- TeSe in P1, interstitial Pd: the study of a defect (r2SCAN+rVV10, against HSE06's band edges) defect's formation energy in mid-gap, under the growth that favours it 1.36 eV, interstitial's formation energy in mid-gap, from its element 0.36 eV
- Cs2SmF5 in Pnma: DFT-r2SCAN volume 20.8 Å³/atom